Calculated properties

r2SCAN gives the (101) L10 NiPt surface a surface energy of 1.8 J/m2. PBEsol predicts that Sc10Ti13N27 in C2/m has a bulk modulus of 199 GPa. r2SCAN+rVV10 gives PtGaTaTe5 in P31m (remark: the magnetic order is undecided) a largest atomic moment of 0.38 μB, a magnetisation of 0.00 T, a size of the spin polarisation at Fermi level of 0.00 % and a lead of parallel spins over the best other order of -1 meV per magnetic atom. r2SCAN+rVV10 predicts that Cu2SnPS4F in P2_1/c has a volume of 19 Å³/atom. r2SCAN+U predicts that CaMn2O4 marokite has a formation energy of -2.5 eV/atom. r2SCAN+rVV10 predicts that CuAl2SiTe6 in C2 has a magnetic moment of 0.0 μB/atom. derived from diffusion Monte Carlo on cohesion (with LDA's fixed nodes) and from the RPA on formation and cohesion (on r2SCAN's orbitals) predicts that BaSi6N8 in Imm2 has a shortfall of the RPA's cohesive energy of 0.24 eV per atom. HSE06 gives PbO in Ibam a calculated band gap of 2.9 eV. In the lab, PbO (α-PbO litharge, tetragonal, P4/nmm) shows a band gap of 1.92 eV. r2SCAN+rVV10 gives SiNH in Pmn2_1 (no spin) a formation energy of -0.8 eV/atom. r2SCAN predicts that Sr2AlS3 in Pmc21 has a volume of 26 Å³/atom. r2SCAN gives MgGa2O2 in Cm a density of 5.12 g/cm³, an energy above competing phases of 62 meV/atom, a cohesive energy of 4.46 eV/atom and a states at Fermi level of 0.08 per eV per atom. r2SCAN predicts that InVMo2Se6 in P3m1 has a magnetic moment of 0.0 μB/atom. r2SCAN gives FePd2Pt in P4/mmm a formation energy of -0.2 eV/atom. r2SCAN predicts that Li6Ta4Mn5H30 in I-4 has a magnetic moment of 0.0 μB/atom. r2SCAN predicts that Fe3Ni8 in C2/m has a volume of 11 Å³/atom. DD-RSH-CAM with spin-orbit coupling gives PtP2S6 in C2/m a calculated band gap of 2.4 eV. r2SCAN predicts that Co2CuGe3 in P6_3cm has a density of 8.06 g/cm³, an energy above competing phases of 82 meV/atom, a cohesive energy of 4.15 eV/atom and a states at Fermi level of 0.41 per eV per atom. r2SCAN predicts that Mn2AlGe2 in P2_1/m has a magnetic moment of 0.0 μB/atom. PBEsol predicts that Co3Ni in P6_3/mmc has a shear modulus of 125 GPa and a Young's modulus of 321 GPa. r2SCAN+rVV10 predicts that Co3TiS5 in P-3m1 (remark: the magnetic order is undecided) has a largest atomic moment of 2.10 μB, a magnetisation of 0.05 T, a size of the spin polarisation at Fermi level of 47 % and a lead of parallel spins over the best other order of -12 meV per magnetic atom. r2SCAN gives In4Si in P-3m1 a magnetic moment of 0.0 μB/atom. r2SCAN gives Ta4Ge in P2_1/c a density of 14.98 g/cm³, an energy above competing phases of 121 meV/atom, a cohesive energy of 7.28 eV/atom and a states at Fermi level of 0.60 per eV per atom. r2SCAN gives Ti2GaSi in P4/mbm (no spin) a density of 5.17 g/cm³, a cohesive energy of 4.70 eV/atom and a states at Fermi level of 0.947 per eV per atom. r2SCAN+U gives Li6Mn2O5F3 in C2/m a density of 3.61 g/cm³ and an energy above competing phases of 17 meV/atom.